Calculated properties

- Mg2HfO4 (Fd-3m): r²SCAN mass density 6.07 g/cm³, cohesive energy 6.27 eV atom⁻¹
- BaAlBO4 (P31c): r²SCAN mass density 4.47 g/cm³, cohesive energy 6.40 eV atom⁻¹
- YCu3Se3 (R-3): r²SCAN mass density 6.20 g/cm³, formation energy ΔE_cp relative to the most competing phases 17 meV/atom, cohesive energy 4.21 eV atom⁻¹ [expt.: YCu3Se3 (trigonal, P-3): density = 5.8 g/cm³ (X-ray)]
- TlDySe2 (R-3m): r2SCAN+rVV10 mass density 7.65 g/cm³, formation energy ΔE_cp relative to the most competing phases -58 meV/atom [expt.: density = 7.44 g/cm³ (α-NaFeO2 type, X-ray)]
- Sr2FeRuO6 (P-1): r²SCAN mass density 5.77 g/cm³, formation energy ΔE_cp relative to the most competing phases 53 meV/atom, cohesive energy 5.33 eV atom⁻¹
- KNa2Ag2F5 (R3m): r2SCAN+U mass density 4.63 g/cm³
- Pd5Be2Tl (P4/mmm): r²SCAN mass density 11.29 g/cm³, formation energy ΔE_cp relative to the most competing phases -11 meV/atom, cohesive energy 4.22 eV atom⁻¹, density of states at the Fermi energy 0.32 per eV per atom
- Cs2GeSi (C2/c), spin-unpolarized: r²SCAN mass density 3.77 g/cm³, cohesive energy 2.71 eV atom⁻¹
- RbYbI3 (Pnma): r²SCAN mass density 5.03 g/cm³, formation energy ΔE_cp relative to the most competing phases -8 meV/atom, cohesive energy 3.07 eV atom⁻¹
- Co3(AsO4)2 (cobalt(II) arsenate) (R-3m): r2SCAN+rVV10 mass density 5.48 g/cm³, formation energy ΔE_cp relative to the most competing phases 63 meV/atom, cohesive energy 4.69 eV atom⁻¹ [expt.: Co3(AsO4)2 (P21/c): density = 5.2 g/cm³ (single crystal, X-ray density, X-ray diffraction)]
- PrBO3 (praseodymium borate) (Pna2_1): PBE mass density 5.32 g/cm³, formation energy ΔE_cp relative to the most competing phases 25 meV/atom
- Mn4WN5 (P6_3/mmc): r²SCAN mass density 8.24 g/cm³, cohesive energy 5.07 eV atom⁻¹, density of states at the Fermi energy 0.24 per eV per atom